{"formula": "AsC2V4Zn", "sg": "P-6m2, hexagonal", "case": "uniaxially strained by -1.5% along [11-20]", "xc": "DFT-PBEsol", "volume [Å³ per atom]": 12}
{"formula": "Hf2Ir3MoTi2", "sg": "I-4m2, tetragonal", "case": "+1% (001) biaxial strain, out-of-plane dimension fixed", "xc": "SCAN+rVV10", "theoretical band-gap energy [eV]": 0.0}
{"formula": "Zn3SeTe2", "sg": "C222", "case": "-1.5% biaxial strain in the (001) plane", "xc": "MACE-MPA-0 (machine-learned potential)", "volume [Å³ per atom]": 24}
{"formula": "MgHgZn2Te4", "sg": "Amm2", "xc": "DFT-HSE06", "theoretical band-gap energy [eV]": 1.4}
{"formula": "C7Si4Ti3", "sg": "R3m, rhombohedral", "case": "biaxial ε_∥ = +2.4%, (0001) plane", "xc": "SevenNet-l3i5+D3(BJ) (machine-learned potential)", "volume [Å³ per atom]": 12}
{"formula": "N2NbTa", "sg": "Imm2, orthorhombic", "xc": "DFT (LDA)", "m_e* [m_0]": 0.46}
{"formula": "Al2AsGa3P4", "sg": "R3m, rhombohedral", "xc": "DFT-r2SCAN", "harmonic mean of the directional hole effective masses [m_0]": 0.263}
{"formula": "Li2KAsI6", "sg": "R-3", "xc": "DFT-HSE06", "theoretical minimum direct energy gap [eV]": 3.427, "harmonic mean of the directional hole effective masses [m_0]": 1.816}
{"formula": "ScPtCuGa", "sg": "F-43m", "xc": "DFT-PBEsol", "enthalpy of formation [eV/atom]": -0.7}
{"formula": "PSi3Ta4", "sg": "R-3m, rhombohedral", "xc": "DFT-HSE06", "volume [Å³ per atom]": 17}
{"formula": "FeHgPt6", "sg": "P4/mmm, tetragonal", "xc": "DFT (LDA)", "remark": "doubtful: it includes the strain energy of another functional's geometry", "enthalpy of formation [eV/atom]": -0.1}
{"formula": "HfPtTe4", "sg": "P2/m", "xc": "LDA (VWN)", "density of states within about 0.2 eV of the Fermi energy [states/eV per atom]": 0.425}
{"formula": "AlCHf2 MAX phase", "sg": "P63/mmc, hexagonal", "xc": "r²SCAN+SOC", "theoretical band-gap energy [eV]": 0.0}
{"formula": "AlCr8", "sg": "I4/mmm, tetragonal", "case": "uniaxially strained by -1% along [001]", "xc": "PET-OMat-S (machine-learned potential)", "volume [Å³ per atom]": 12}
{"formula": "AgNi4Pd", "sg": "F-43m, cubic", "xc": "MS-B86bl", "remark": "doubtful: a missing or small moment may come from starting with too little spin, or none", "density of states within about 0.2 eV of the Fermi energy [states/eV per atom]": 1.161}
{"formula": "As2LaNi", "sg": "P4/nmm, tetragonal", "xc": "DFT-r2SCAN", "volume [Å³ per atom]": 20}